Calculated properties

HSE06 on r2SCAN geometries gives an O atom (neighbours Ga at 1.84 Å (which has 3 O), Ga at 1.85 Å (4 O), Ga at 1.95 Å (4 O); 2.67 Å from the defect) at an O vacancy (charge +1; the missing O was bonded to 2 In and 1 Ga; nearest metals In at 1.6 Å, Ga at 1.9 Å, Zn at 2.5 Å, In at 2.8 Å and Ga at 3.0 Å) in amorphous InGaZnO4 of low density (4.75 g/cm³) (remark: a learned potential made the glass; this form is never the stable one in HSE06) a spin-up minus spin-down s-electron count in the atomic PAW sphere of 0.003 electrons and a p contribution to the atom's net spin in its projector augmented-wave (PAW) sphere of 0.048 electrons.